First-principles data

[HSE06 hybrid DFT] Hf₃ZrRh₂ (space group P4mm), W substitutional on Zr, 1/4 substitution: density of electronic states g(E) within roughly 0.4 eV on either side of the Fermi level = 0.520 states/eV per atom
[vdW-DF3-opt2] Ti₂Al (space group I4/mmm), neutral missing Al atom, periodic cell with 27 atoms: density of electronic states g(E) within roughly 0.4 eV on either side of the Fermi level = 0.914 states/eV per atom